Computed values

* non-crystalline Ga-Zn oxide of metal composition Ga:Zn = 1:1, Ga atom (neighbours O at 1.78, 1.83, 1.84 and 1.87 Å; nearest metal Ga at 3.00 Å; 4.94 Å from the defect) at an O vacancy holding one H (charge 0; as H on metal; the missing O was bonded to 2 Ga and 2 Zn; nearest metals Zn at 1.9 Å, Ga at 2.1 Å, Ga at 2.1 Å, Zn at 2.3 Å and Zn at 3.2 Å): HSE06 on r2SCAN geometries (remark: not checked against measurements; a learned potential made the glass; this method's Ga and In couplings were 30 to 70% too small in two measured radicals; the isotropic part lacks core polarization; this form is never the stable one in HSE06) ⁶⁹Ga isotropic hyperfine coupling constant -30.9 MHz, principal ⁶⁹Ga hyperfine coupling constant of smallest magnitude -30.1 MHz, intermediate-magnitude principal value of the ⁶⁹Ga hyperfine tensor -30.9 MHz, largest-magnitude principal component of the gallium-69 hyperfine interaction -31.8 MHz
* non-crystalline In-Ga oxide of metal composition In:Ga = 1:1, Ga atom (neighbours O at 1.82, 1.86, 1.92 and 1.93 Å; nearest metal Ga at 2.93 Å; 1.76 Å from the defect) at an O vacancy (charge +1; the missing O was bonded to 3 Ga; nearest metals Ga at 1.8 Å, Ga at 2.0 Å, Ga at 2.5 Å, In at 3.4 Å and Ga at 3.9 Å): LAK on r2SCAN geometries (remark: not checked against measurements; a learned potential made the glass; it may ionize in a larger cell; the isotropic part lacks core polarization; this form is never the stable one in HSE06) ⁶⁹Ga isotropic hyperfine coupling constant 66.0 MHz, principal ⁶⁹Ga hyperfine coupling constant of smallest magnitude 59.0 MHz, intermediate-magnitude principal value of the ⁶⁹Ga hyperfine tensor 60.0 MHz, largest-magnitude principal component of the gallium-69 hyperfine interaction 78.0 MHz
* amorphous Ga2O3, Ga atom (neighbours O at 1.84, 1.85, 1.86 and 1.87 Å; nearest metal Ga at 2.93 Å; 2.75 Å from the defect) at interstitial H (charge 0; as H on metal; nearest metals Ga at 1.8 Å, Ga at 2.3 Å, Ga at 2.7 Å, Ga at 3.0 Å and Ga at 3.0 Å): LAK on r2SCAN geometries (remark: a learned potential made the glass; the isotropic part lacks core polarization; this form is never the stable one in HSE06) ⁶⁹Ga isotropic hyperfine coupling constant -64.2 MHz, principal ⁶⁹Ga hyperfine coupling constant of smallest magnitude -59.7 MHz, intermediate-magnitude principal value of the ⁶⁹Ga hyperfine tensor -64.3 MHz, largest-magnitude principal component of the gallium-69 hyperfine interaction -68.6 MHz
* non-crystalline In-Ga oxide of metal composition In:Ga = 1:5, Ga atom (neighbours O at 1.81, 1.86, 1.88 and 1.89 Å; nearest metal Ga at 3.04 Å; 4.7 Å from the defect) at an O vacancy (charge +1; the missing O was bonded to 3 Ga; nearest metals Ga at 1.5 Å, Ga at 2.4 Å, Ga at 2.7 Å, Ga at 2.8 Å and Ga at 3.1 Å): HSE06 on r2SCAN geometries (remark: not checked against measurements; a learned potential made the glass; it may ionize in a larger cell; this method's Ga and In couplings were 30 to 70% too small in two measured radicals; the isotropic part lacks core polarization; this form is never the stable one in HSE06) ⁶⁹Ga isotropic hyperfine coupling constant 194 MHz, principal ⁶⁹Ga hyperfine coupling constant of smallest magnitude 190 MHz, intermediate-magnitude principal value of the ⁶⁹Ga hyperfine tensor 190 MHz, largest-magnitude principal component of the gallium-69 hyperfine interaction 202 MHz
* non-crystalline Ga-Zn oxide of metal composition Ga:Zn = 5:1, Ga atom (neighbours O at 1.83, 1.84 and 1.85 Å; H at 1.86 Å; nearest metal Ga at 2.92 Å; 1.81 Å from the defect) at an O vacancy holding one H (charge 0; as H on metal; the missing O was bonded to 3 Ga; nearest metals Ga at 1.8 Å, Ga at 1.9 Å, Ga at 2.3 Å, Ga at 2.9 Å and Ga at 3.3 Å): DFT (r2SCAN) (remark: not checked against measurements; a learned potential made the glass; this method's Ga and In couplings were 30 to 70% too small in two measured radicals; the isotropic part lacks core polarization; this form is never the stable one in HSE06) ⁶⁹Ga isotropic hyperfine coupling constant 610 MHz, principal ⁶⁹Ga hyperfine coupling constant of smallest magnitude 568 MHz, intermediate-magnitude principal value of the ⁶⁹Ga hyperfine tensor 572 MHz, largest-magnitude principal component of the gallium-69 hyperfine interaction 689 MHz
* amorphous In-Ga-Zn-O (In:Ga:Zn = 1:3:6), Ga atom (neighbours O at 1.85, 1.86 and 1.90 Å; nearest metal Zn at 3.08 Å; 2.06 Å from the defect) with the most spin in its sphere at an O vacancy (charge +1; the missing O was bonded to 1 In, 1 Ga and 1 Zn; nearest metals Ga at 2.1 Å, In at 2.1 Å, Zn at 2.5 Å, Zn at 3.2 Å and Ga at 3.4 Å): HSE06 on r2SCAN geometries (remark: not checked against measurements; a learned potential made the glass; this method's Ga and In couplings were 30 to 70% too small in two measured radicals; the isotropic part lacks core polarization; this form is never the stable one in HSE06) ⁶⁹Ga isotropic hyperfine coupling constant 2557 MHz, principal ⁶⁹Ga hyperfine coupling constant of smallest magnitude 2488 MHz, intermediate-magnitude principal value of the ⁶⁹Ga hyperfine tensor 2490 MHz, largest-magnitude principal component of the gallium-69 hyperfine interaction 2692 MHz
* low-density a-InGaZnO4 (ρ = 5.24 g/cm³), Ga atom (neighbours O at 1.88, 1.94, 2.00 and 2.04 Å; H at 1.59 Å; nearest metal Zn at 3.06 Å; 1.59 Å from the defect) at an O vacancy holding one H (charge 0; as H on metal; the missing O was bonded to 2 Ga and 1 Zn; nearest metals Ga at 1.8 Å, Ga at 2.0 Å, Zn at 2.3 Å, In at 3.4 Å and In at 3.9 Å): DFT (r2SCAN) (remark: not checked against measurements; a learned potential made the glass; it may ionize in a larger cell; this method's Ga and In couplings were 30 to 70% too small in two measured radicals; the isotropic part lacks core polarization; this form is never the stable one in HSE06) ⁶⁹Ga isotropic hyperfine coupling constant 285 MHz, principal ⁶⁹Ga hyperfine coupling constant of smallest magnitude 272 MHz, intermediate-magnitude principal value of the ⁶⁹Ga hyperfine tensor 272 MHz, largest-magnitude principal component of the gallium-69 hyperfine interaction 311 MHz
* non-crystalline Ga-Zn oxide of metal composition Ga:Zn = 2:1, Ga atom (neighbours O at 1.81, 1.82 and 1.84 Å; nearest metal Ga at 2.75 Å; 2.63 Å from the defect) at an O vacancy (charge +1; the missing O was bonded to 3 Ga; nearest metals Ga at 1.5 Å, Ga at 2.2 Å, Ga at 2.6 Å, Zn at 3.3 Å and Ga at 3.3 Å): LAK on r2SCAN geometries (remark: not checked against measurements; a learned potential made the glass; the isotropic part lacks core polarization; this form is never the stable one in HSE06) ⁶⁹Ga isotropic hyperfine coupling constant 822 MHz, principal ⁶⁹Ga hyperfine coupling constant of smallest magnitude 759 MHz, intermediate-magnitude principal value of the ⁶⁹Ga hyperfine tensor 761 MHz, largest-magnitude principal component of the gallium-69 hyperfine interaction 944 MHz
* amorphous In-Ga-Zn-O (In:Ga:Zn = 1:4:1), Ga atom (neighbours O at 1.83, 1.88, 1.89 and 2.00 Å; nearest metal Ga at 2.93 Å; 2.23 Å from the defect) at an O vacancy (charge +1; the missing O was bonded to 1 In and 2 Ga; nearest metals Ga at 1.7 Å, Ga at 2.2 Å, In at 2.5 Å, Ga at 3.1 Å and Ga at 3.4 Å): HSE06 on r2SCAN geometries (remark: not checked against measurements; a learned potential made the glass; this method's Ga and In couplings were 30 to 70% too small in two measured radicals; the isotropic part lacks core polarization; this form is never the stable one in HSE06) ⁶⁹Ga isotropic hyperfine coupling constant 83.0 MHz, principal ⁶⁹Ga hyperfine coupling constant of smallest magnitude 74.0 MHz, intermediate-magnitude principal value of the ⁶⁹Ga hyperfine tensor 75.0 MHz, largest-magnitude principal component of the gallium-69 hyperfine interaction 101 MHz
* amorphous In-Ga-Zn-O (In:Ga:Zn = 1:2:1), Ga atom (neighbours O at 1.86, 1.91, 1.91, 2.03 and 2.20 Å; nearest metal Zn at 2.87 Å; 2.96 Å from the defect) at interstitial H (charge 0; as H on metal; nearest metals Zn at 1.9 Å, Ga at 2.7 Å, Ga at 3.0 Å, Ga at 3.2 Å and Zn at 3.4 Å): DFT (r2SCAN) (remark: a learned potential made the glass; the structure isn't a minimum in HSE06; this method's Ga and In couplings were 30 to 70% too small in two measured radicals; the isotropic part lacks core polarization; this form is never the stable one in HSE06) ⁶⁹Ga isotropic hyperfine coupling constant -24.5 MHz, principal ⁶⁹Ga hyperfine coupling constant of smallest magnitude -23.4 MHz, intermediate-magnitude principal value of the ⁶⁹Ga hyperfine tensor -24.6 MHz, largest-magnitude principal component of the gallium-69 hyperfine interaction -25.4 MHz
* amorphous In-Ga-Zn oxide (In:Ga:Zn = 1:3:2), Ga atom (neighbours O at 1.79, 1.80 and 1.89 Å; nearest metal Ga at 2.91 Å; 1.62 Å from the defect) at an O vacancy (charge +1; the missing O was bonded to 2 Ga and 1 Zn; nearest metals Ga at 1.6 Å, Ga at 1.9 Å, Zn at 2.1 Å, Zn at 3.8 Å and Ga at 3.8 Å): HSE06 on r2SCAN geometries (remark: not checked against measurements; a learned potential made the glass; this method's Ga and In couplings were 30 to 70% too small in two measured radicals; the isotropic part lacks core polarization; this form is never the stable one in HSE06) ⁶⁹Ga isotropic hyperfine coupling constant 613 MHz, principal ⁶⁹Ga hyperfine coupling constant of smallest magnitude 565 MHz, intermediate-magnitude principal value of the ⁶⁹Ga hyperfine tensor 569 MHz, largest-magnitude principal component of the gallium-69 hyperfine interaction 704 MHz
* amorphous In-Ga-Zn oxide (In:Ga:Zn = 3:1:1), Ga atom (neighbours O at 1.83, 1.83 and 1.92 Å; nearest metal In at 3.05 Å; 1.63 Å from the defect) with the most spin in its sphere at an O vacancy (charge +1; the missing O was bonded to 2 In, 1 Ga and 1 Zn; nearest metals Ga at 1.6 Å, In at 2.2 Å, In at 2.3 Å, Zn at 2.6 Å and Ga at 3.2 Å): LAK on r2SCAN geometries (remark: not checked against measurements; a learned potential made the glass; the structure isn't a minimum in HSE06; it may ionize in a larger cell; the isotropic part lacks core polarization; this form is never the stable one in HSE06) ⁶⁹Ga isotropic hyperfine coupling constant 2351 MHz, principal ⁶⁹Ga hyperfine coupling constant of smallest magnitude 2280 MHz, intermediate-magnitude principal value of the ⁶⁹Ga hyperfine tensor 2283 MHz, largest-magnitude principal component of the gallium-69 hyperfine interaction 2490 MHz
* non-crystalline Ga-Zn oxide of metal composition Ga:Zn = 1:2, Ga atom (neighbours O at 1.86, 1.93, 1.98 and 1.99 Å; nearest metal Ga at 2.83 Å; 1.75 Å from the defect) with the most spin in its sphere at an O vacancy (charge +1; the missing O was bonded to 1 Ga and 2 Zn; nearest metals Ga at 1.8 Å, Zn at 2.1 Å, Zn at 2.3 Å, Zn at 3.2 Å and Ga at 3.4 Å): HSE06 on r2SCAN geometries (remark: not checked against measurements; a learned potential made the glass; it may ionize in a larger cell; this method's Ga and In couplings were 30 to 70% too small in two measured radicals; the isotropic part lacks core polarization; this form is never the stable one in HSE06) ⁶⁹Ga isotropic hyperfine coupling constant 1643 MHz, principal ⁶⁹Ga hyperfine coupling constant of smallest magnitude 1603 MHz, intermediate-magnitude principal value of the ⁶⁹Ga hyperfine tensor 1604 MHz, largest-magnitude principal component of the gallium-69 hyperfine interaction 1723 MHz
* non-crystalline Ga-Zn oxide of metal composition Ga:Zn = 1:5, Ga atom (neighbours O at 1.84, 1.90 and 1.92 Å; H at 1.57 Å; nearest metal Zn at 2.81 Å; 1.57 Å from the defect) at an O vacancy holding one H (charge 0; as H on metal; the missing O was bonded to 1 Ga and 2 Zn; nearest metals Ga at 1.6 Å, Zn at 2.1 Å, Zn at 2.9 Å, Zn at 3.1 Å and Zn at 3.5 Å): LAK on r2SCAN geometries (remark: not checked against measurements; a learned potential made the glass; the isotropic part lacks core polarization; this form is never the stable one in HSE06) ⁶⁹Ga isotropic hyperfine coupling constant 26.4 MHz, principal ⁶⁹Ga hyperfine coupling constant of smallest magnitude 22.6 MHz, intermediate-magnitude principal value of the ⁶⁹Ga hyperfine tensor 22.9 MHz, largest-magnitude principal component of the gallium-69 hyperfine interaction 33.8 MHz
* amorphous In-Ga-Zn-O (In:Ga:Zn = 2:3:1), Ga atom (neighbours O at 1.86, 1.91, 1.93 and 2.16 Å; nearest metal Ga at 2.96 Å; 1.78 Å from the defect) with the most spin in its sphere at an O vacancy (charge +1; the missing O was bonded to 1 In, 2 Ga and 1 Zn; nearest metals Ga at 1.8 Å, Ga at 2.3 Å, In at 2.3 Å, Zn at 2.8 Å and Ga at 3.4 Å): LAK on r2SCAN geometries (remark: not checked against measurements; a learned potential made the glass; the isotropic part lacks core polarization; this form is never the stable one in HSE06) ⁶⁹Ga isotropic hyperfine coupling constant 1633 MHz, principal ⁶⁹Ga hyperfine coupling constant of smallest magnitude 1568 MHz, intermediate-magnitude principal value of the ⁶⁹Ga hyperfine tensor 1568 MHz, largest-magnitude principal component of the gallium-69 hyperfine interaction 1762 MHz
* amorphous In-Ga-Zn-O (In:Ga:Zn = 1:1:2), Ga atom (neighbours O at 1.83, 1.84 and 1.87 Å; nearest metal Zn at 2.95 Å; 1.78 Å from the defect) with the most spin in its sphere at an O vacancy (charge +1; the missing O was bonded to 1 Ga and 2 Zn; nearest metals Ga at 1.8 Å, Zn at 2.0 Å, Zn at 2.4 Å, Zn at 3.5 Å and Zn at 3.7 Å): LAK on r2SCAN geometries (remark: not checked against measurements; a learned potential made the glass; the isotropic part lacks core polarization; this form is never the stable one in HSE06) ⁶⁹Ga isotropic hyperfine coupling constant 1450 MHz, principal ⁶⁹Ga hyperfine coupling constant of smallest magnitude 1387 MHz, intermediate-magnitude principal value of the ⁶⁹Ga hyperfine tensor 1391 MHz, largest-magnitude principal component of the gallium-69 hyperfine interaction 1572 MHz